Computed values

| Compound | Space group | System | Functional | Lattice strain perpendicular to the (110) planes [%] |
|---|---|---|---|---|
| CrN | I4/mmm | +1% biaxial strain in the (110) plane | r2SCAN | -0.289 |
| W3Pd2 | I4/mmm | +3% biaxial strain in the (110) plane | r2SCAN | -5.039 |
| Al2GaP2As | I4mm | +1% biaxial strain in the (110) plane | r2SCAN | -0.635 |
| Sr2Zn4Ga3Sn | P-4m2 | -2.4% biaxial strain in the (110) plane | r2SCAN | 2.141 |
| Ta₅VCr₂ intermetallic | I4/mmm, No. 139 | +3% biaxial strain in the (110) plane | r2SCAN | -3.022 |
| Zr₅WZn₂ intermetallic | I4/mmm, No. 139 | -3% biaxial strain in the (110) plane | r2SCAN | 5.349 |
| calcium nickel oxide Ca₂Ni₂O₅ | P4/mmm, No. 123 | +3.6% biaxial strain in the (110) plane | r2SCAN | -1.893 |
| zinc copper oxide Zn₇CuO₈ | P4/mmm, No. 123 | +2% biaxial strain in the (110) plane | r2SCAN | -1.787 |
| MgSc₂Ir intermetallic | P4/mmm, No. 123 | -0.5% biaxial strain in the (110) plane | r2SCAN | 0.540 |
| barium lanthanum oxide BaLa₂O₂ | I4/mmm, No. 139 | +2% biaxial strain in the (110) plane | r2SCAN | -0.655 |
| vanadium thallium fluoride VTl₂F₄ | I4/mmm, No. 139 | -2% biaxial strain in the (110) plane | r2SCAN | 2.272 |
| MgCdSc₃Ag intermetallic | I4/mmm, No. 139 | +2% biaxial strain in the (110) plane | r2SCAN | -1.887 |
| MnCo₅Ga₂ intermetallic | I4/mmm, No. 139 | -2% biaxial strain in the (110) plane | PBEsol | 3.012 |
| InSe | I4/mmm | -3% biaxial strain in the (110) plane | r2SCAN | 1.601 |
| PdPt₄Ni₃ intermetallic | I4/mmm, No. 139 | +1.5% biaxial strain in the (110) plane | PBEsol | -1.212 |
| zinc tin antimonide ZnSnSb₂ | I-42d, No. 122 | -3% biaxial strain in the (110) plane | HSE06 | 2.023 |
| Mn₂Mo₃Pt₂Ni₃ intermetallic | P4/mmm, No. 123 | +1% biaxial strain in the (110) plane | PBEsol | -1.107 |
| VTaSi₂As₂ | P4mm, No. 99 | +2.4% biaxial strain in the (110) plane | r2SCAN | -0.810 |
| MgZr2Pt9 | P4/mmm | +1% biaxial strain in the (110) plane | r2SCAN | -0.798 |
| chalcopyrite SnZnP₂ | I-42d, No. 122 | +3% biaxial strain in the (110) plane | HSE06 | -1.561 |
| copper cadmium tin telluride Cu₂CdSnTe₄ | I-42m, No. 121 | +2.4% biaxial strain in the (110) plane | r2SCAN | -1.767 |
| Ti₂CrPt₉ intermetallic | P4/mmm, No. 123 | -3% biaxial strain in the (110) plane | PBEsol | 3.058 |
| titanium telluride TiTe₃ | P4/mmm, No. 123 | +1% biaxial strain in the (110) plane | PBEsol | -0.220 |
| Ti₄NiAg intermetallic | P4/mmm, No. 123 | -1% biaxial strain in the (110) plane | r2SCAN | 1.200 |
| Co6AlGa | P4/mmm | -0.75% biaxial strain in the (110) plane | PBEsol | 0.841 |
| Nb₅Ag₂ intermetallic | I4/mmm, No. 139 | -1.2% biaxial strain in the (110) plane | r2SCAN | 1.217 |
| Mn₃CoGa₄ intermetallic | P4/mmm, No. 123 | +1% biaxial strain in the (110) plane | PBEsol | -0.990 |
| Mn₂Al intermetallic | I4/mmm, No. 139 | -0.5% biaxial strain in the (110) plane | r2SCAN | 0.310 |
| zinc indium antimonide Zn₂InSb₂ | I4/mmm, No. 139 | +2.4% biaxial strain in the (110) plane | r2SCAN | -2.815 |
| chalcopyrite CdGeP2 | I-42d | +0.8% biaxial strain in the (110) plane | HSE06 | -0.518 |
| CoNiIn12 | I4/mmm | +1.5% biaxial strain in the (110) plane | r2SCAN | -1.503 |
| Ti₆Fe₂Co₃Ir intermetallic | I4mm, No. 107 | -3% biaxial strain in the (110) plane | PBEsol | 3.769 |